DFT results

amorphous In-Ga-Zn oxide (In:Ga:Zn = 1:2:1), Ga atom (bonded to 5 O; 3.15 Å from the defect) at an O vacancy holding one H (charge -1; as H on metal; the missing O was bonded to 3 Ga; nearest metals Ga at 1.4 Å, Zn at 2.0 Å, Ga at 2.3 Å, Zn at 3.0 Å and Ga at 3.2 Å) by HSE06 on r²SCAN geometries (remark: such values missed their lab check; a learned potential made the glass; metals trap two of the electrons, and in HSE06 such forms are almost never as stable as charge +1) → NQCC C_Q for Ga-71 27.6 MHz
amorphous In-Ga-Zn oxide (In:Ga:Zn = 1:3:2), Ga atom (bonded to 4 O at 1.83 to 1.88 Å) (the higher in coupling of 2 such), defect-free, quenched sample 1 by r2SCAN (remark: such values missed their lab check; a learned potential made the glass) → NQCC C_Q for Ga-71 -14.8 MHz, quadrupolar asymmetry parameter η<sub>Q</sub> 0.53
a-InGaZnO<sub>4</sub>, Ga atom (neighbours O at 1.81, 1.83 and 1.86 Å; H at 1.63 Å; nearest metal Zn at 2.69 Å; 1.63 Å from the defect) at an O vacancy holding one H (charge +1; as H on metal; the missing O was bonded to 1 In, 1 Ga and 1 Zn; nearest metals Zn at 2.0 Å, Ga at 2.0 Å, In at 2.5 Å, Ga at 2.7 Å and Ga at 3.1 Å) by HSE06 on r²SCAN geometries (remark: such values missed their lab check; a learned potential made the glass) → NQCC C_Q for Ga-71 -13.6 MHz, quadrupolar asymmetry parameter η<sub>Q</sub> 0.19
amorphous In-Ga-Zn oxide (In:Ga:Zn = 3:1:2), Ga atom (bonded to 6 O at 1.94 to 2.15 Å), defect-free, quenched sample 2 by HSE06 on r²SCAN geometries (remark: such values missed their lab check; a learned potential made the glass) → NQCC C_Q for Ga-71 19.1 MHz
a-In-Ga-O (cation ratio In:Ga = 1:5), Ga atom (bonded to 5 O; 3.41 Å from the defect) at an O vacancy holding one H (charge -1; as H on metal; the missing O was bonded to 3 Ga; nearest metals Ga at 1.6 Å, In at 1.8 Å, Ga at 2.1 Å, Ga at 3.1 Å and Ga at 3.4 Å) by r2SCAN (remark: such values missed their lab check; a learned potential made the glass; metals trap two of the electrons, and in HSE06 such forms are almost never as stable as charge +1) → NQCC C_Q for Ga-71 12.4 MHz, quadrupolar asymmetry parameter η<sub>Q</sub> 0.84
a-Ga-Zn-O (cation ratio Ga:Zn = 1:1), Ga atom (with a share of the trapped electrons; neighbours O at 1.80, 1.88 and 1.90 Å; nearest metal Zn at 2.56 Å; 1.65 Å from the defect) at an O vacancy (charge 0; the missing O was bonded to 1 Ga and 3 Zn; nearest metals Zn at 1.5 Å, Ga at 1.7 Å, Zn at 1.8 Å, Zn at 2.5 Å and Ga at 3.3 Å) by LAK on r²SCAN geometries (remark: such values missed their lab check; a learned potential made the glass; the sign means little, as η is near 1) → NQCC C_Q for Ga-71 17.9 MHz, quadrupolar asymmetry parameter η<sub>Q</sub> 0.88
amorphous InGaZnO_x (In/Ga/Zn molar ratio 1/1/2), Ga atom (bonded to 4 O; 3.99 Å from the defect) at an O vacancy (charge 0; the missing O was bonded to 1 In and 2 Zn; nearest metals In at 1.8 Å, Zn at 1.8 Å, Zn at 2.2 Å, Zn at 2.8 Å and In at 3.4 Å) by HSE06 on r²SCAN geometries (remark: such values missed their lab check; a learned potential made the glass; the sign means little, as η is near 1) → NQCC C_Q for Ga-71 -14.3 MHz
a-In-Ga-O (cation ratio In:Ga = 1:1), Ga atom (bonded to 5 O; 2.70 Å from the defect) at interstitial H (charge -1; as a hydroxyl; nearest metals Ga at 2.4 Å, Ga at 2.5 Å, In at 2.7 Å, In at 2.7 Å and Ga at 2.7 Å) by r2SCAN (remark: such values missed their lab check; a learned potential made the glass; metals trap two of the electrons, and in HSE06 such forms are almost never as stable as charge +1; includes a lasting rearrangement of the glass) → NQCC C_Q for Ga-71 -14.9 MHz, quadrupolar asymmetry parameter η<sub>Q</sub> 0.78